Simulation summary

| compound | symmetry | functional | bulk modulus [GPa] |
|---|---|---|---|
| monoclinic ordered Hf0.25Ti0.75O2 | Cm, No. 8 | r2SCAN+rVV10 | 191 |
| hexagonal C18 Ca3 F2 | P-62m, No. 189 | r2SCAN+rVV10 | 141 |